- rhombohedral ZrSi5N8 [R-3m]: r2SCAN meta-GGA energy of formation -0.97 eV per atom
- tetragonal TaRuCoAl [P4mm]: RPA@r2SCAN (remark: doubtful: it includes the strain energy of another functional's geometry) energy of formation -0.46 eV per atom
- monoclinic Ca2SnGeS4 [P2/m]: HSE06 hybrid DFT energy of formation -1.22 eV per atom
- trigonal CuAsTe [P-3m1]: HSE06 hybrid DFT energy of formation -0.04 eV per atom
- orthorhombic CaLaNi2Si4 [Amm2]: HSE06 hybrid DFT energy of formation -0.71 eV per atom
- hexagonal TaSnSe2 [P-6m2]: GGA-PBEsol energy of formation -0.67 eV per atom
- MgTi2C [P63/mmc]: revTPSS energy of formation -0.52 eV per atom
- YScIn2N4 [Pmm2]: MS1 energy of formation -0.78 eV per atom
- trigonal Al3AsSb2 [P-3m1]: GGA-PBEsol energy of formation -0.06 eV per atom
- rhombohedral Mg2CdCuS4 [R3m]: SG4 energy of formation -0.78 eV per atom
- chalcopyrite ZnSiSb2: optB88-vdW energy of formation 0.04 eV per atom
- cubic LiZrIrSn [F-43m]: RPA@r2SCAN energy of formation -0.84 eV per atom
- triclinic HfTaRh2 [P-1]: optB88-vdW (remark: doubtful: it includes the strain energy of another functional's geometry) energy of formation -0.65 eV per atom
- monoclinic Bi4SeTe5 [C2/m]: rev-vdW-DF2 energy of formation -0.26 eV per atom
- Al5P3O3 [Pmm2]: DFT-LDA energy of formation -1.62 eV per atom
- monoclinic Cd2SnSeS3 [Cm]: PET-OMat-S (machine-learned potential) energy of formation -0.51 eV per atom
- rhombohedral Ga4AlN4As [R3m]: DFT-LDA (remark: doubtful: it includes the strain energy of another functional's geometry) energy of formation -0.62 eV per atom
- hexagonal NbIrZn [P-62m]: GGA-PBEsol energy of formation -0.41 eV per atom
- tetragonal SrAg5Cd [I-4m2]: MS-B86bl (remark: doubtful: it includes the strain energy of another functional's geometry) energy of formation -0.17 eV per atom
- rhombohedral Cd4PbS4Se [R3m]: r2SCAN meta-GGA energy of formation -0.72 eV per atom
- WNi3In2 [P4/mmm]: GGA-PBEsol energy of formation -0.01 eV per atom
- triclinic Ag2Au3Sn [P1]: r2SCAN meta-GGA energy of formation -0.05 eV per atom
- orthorhombic Hf3CP2 [Immm]: OFR2 energy of formation -1.17 eV per atom
- BeCu2SnS4 [I-42m]: PET-OMAD-S (machine-learned potential) energy of formation -0.55 eV per atom